Simulation summary

* Sn2SiSe3S (No. 8): PBEsol (remark: doubtful: the cell and its end members may not have kept one structure) energy of mixing from Sn2SiSe4 and Sn2SiS4 in the Cm structure 3.562 meV/atom
* Sn2SiSeS3 (Cm): HSE06 (remark: doubtful: the cell and its end members may not have kept one structure) energy of mixing from Sn2SiSe4 and Sn2SiS4 in the Cm structure -2.065 meV/atom